When CsKO (R3m, rhombohedral) is calculated with r²SCAN+rVV10 shifted to the HSE06 gap, the ordinary refractive index at 589 nm is 1.98 and the RI at 589 nm (along c) is 1.96.
We ran r²SCAN+rVV10 shifted to the HSE06 gap on C6H4AgNO2 (P21/c, monoclinic) and found that its 589 nm refractive index along an indicatrix axis inclined at 16° to a is 1.69, its index of refraction along b at a wavelength of 589 nm is 2.00 and its principal index of refraction at λ = 589 nm with vibration direction 17° from c is 2.05.